Task: estimate the r2SCAN+U shifted to the HSE06 gap result for NiMnV4O12 (C2).
Answer: refractive index at long wavelengths 2.16, electronic permittivity 4.66, refractive index at 589 nm 2.29, birefringence at long wavelengths 0.160, birefringence at 589 nm 0.221 and onset of direct absorption at 1 per μm 2.75 eV

Q: What does r2SCAN give for Co3Ga2Ge2 (Immm)?
A: The interband ε2 (3 eV) is 9.7 and the interband ε2 (5 eV) is 14.